Task: estimate the DFT-r2SCAN result for the holmium nickel silicide Ho2Ni2Si in C2/c.
Answer: ΔH_f -0.68 eV/atom

Task: estimate the DFT-r2SCAN result for titanium dioxide-II.
Answer: ΔH_f -3.32 eV/atom
In the lab, TiO2 (phase not stated) shows a formation enthalpy of -944 kJ/mol (298 K).

Q: What does DFT-HSE06 give for MgGa2SiN4 in I-42m?
A: The ΔH_f is -0.88 eV/atom.

Task: estimate the DFT-r2SCAN result for the yttrium gallium telluride Y4GaTe3 in Cmmm.
Answer: ΔH_f -1.40 eV/atom

Task: estimate the DFT-r2SCAN result for the palladium sulfide Pd6S in P4/mmm.
Answer: ΔH_f -0.11 eV/atom

Q: What does DFT-r2SCAN give for the strontium vanadium oxide Sr16V12O39 in P1?
A: The ΔH_f is -3.03 eV/atom.

Q: What does HSEsol give for In31YSe32S16 in Cm?
A: The ΔH_f is -0.64 eV/atom.

Q: What does DFT-r2SCAN give for Ca2LaIr intermetallic in Pnma?
A: The ΔH_f is -0.42 eV/atom.

Task: estimate the r2SCAN+rVV10 result for Li4Ba3As4 in Immm.
Answer: ΔH_f -1.13 eV/atom

Task: estimate the r2SCAN+rVV10 result for CuNb4Se8 in P63/mmc.
Answer: ΔH_f -0.94 eV/atom

Q: What does DFT-r2SCAN give for Y2Co2Cu intermetallic in Immm?
A: The ΔH_f is -0.11 eV/atom.

Task: estimate the HSEsol result for TcIn7Ag8Te8Se8 in C2.
Answer: ΔH_f -0.36 eV/atom

Q: What does r2SCAN+D4 give for the neodymium telluride NdTe5 in Pnma?
A: The ΔH_f is -0.71 eV/atom.

Task: estimate the DFT-r2SCAN result for the sodium palladium selenide Na2PdSe2 in Cmc2_1.
Answer: ΔH_f -0.95 eV/atom

Q: What does DFT-r2SCAN give for the hafnium molybdenum silicide Hf5MoSi4 in P4/m?
A: The ΔH_f is -0.82 eV/atom.

Task: estimate the DFT-r2SCAN result for the calcium phosphide Ca5P8 in C2/m.
Answer: ΔH_f -1.08 eV/atom

Q: What does DFT-r2SCAN give for the barium gold oxide Ba5Au2O8 in I4/mmm (no spin)?
A: The ΔH_f is -2.12 eV/atom.

Q: What does DFT-HSE06 give for Sr3Nb2O8 in R-3m?
A: The ΔH_f is -2.97 eV/atom.

Q: What does DFT-r2SCAN give for the lanthanum yttrium iridium antimonide La4YIrSb2 in Pnma (no spin)?
A: The ΔH_f is -1.07 eV/atom.

Q: What does DFT-r2SCAN give for Nd3Li3Te2O12 in Ia-3d?
A: The ΔH_f is -2.51 eV/atom.

Task: estimate the DFT-r2SCAN result for Sr7ZnTa32O88 in P312.
Answer: ΔH_f -3.18 eV/atom

Task: estimate the DFT-r2SCAN result for Rb2Zn2O3 in C2/m.
Answer: ΔH_f -1.50 eV/atom

Task: estimate the DFT-HSE06 result for Au8As7O32P in C2.
Answer: ΔH_f -0.79 eV/atom

Task: estimate the r2SCANh result for Ag8BiCd16Al7S32 in I-42m.
Answer: ΔH_f -0.84 eV/atom